Simulation summary

compound, symmetry, case, method, result, expt.
TbHf3Ni4, "Pmm2, #25", -, r2SCAN, calculated density 11.48 g cm⁻³; ΔE vs. competing phases 40 meV atom⁻¹; D(E_F) 0.74 per eV per atom, -
Co3PtH, "Pm-3m, #221", "double counting: fixed, kelvin: 600", PBEsol+DMFT at 600 K with a fixed double counting, "DMFT magnetic-ion character of the band-edge states (lesser of the two edge values, 0 if there is no gap or a broad band defines it) 0.0 %; DMFT average long-lived local moment per Co atom 0.9 μ_B", -
SCl8, "Cm, #8", -, rev-vdW-DF2, V/N 29.1 Å3/atom, -
TlLuTe2, "P63/mmc, #194", -, HISS, calculated HISS band gap 0.84 eV; calculated difference between the lowest direct and fundamental band gaps (E_dir − E_g) in HISS 1.78 eV, -
Cs2ZrWN4, "I-4, #82", -, r2SCAN, heat of formation -1.00 eV per atom, -
LiSr2Mg2N3, P63/mmc, -, r²SCAN+rVV10, calculated density 3.98 g cm⁻³; ΔE vs. competing phases 35 meV atom⁻¹; cohesive energy 3.73 eV per atom, -
BaSO4, "I-42m, #121", -, PBE, calculated density 3.76 g cm⁻³; cohesive energy 5.12 eV per atom, "BaSO4 (Pnma): cohesive energy = 2929 kJ/mol (298 K, standard enthalpy of atomisation); BaSO4 (barite, Pnma): density = 4.5 g/cm³ (pure)"
Pa6Rh16Si7, Fm-3m, -, r2SCAN, V/N 16.0 Å3/atom, -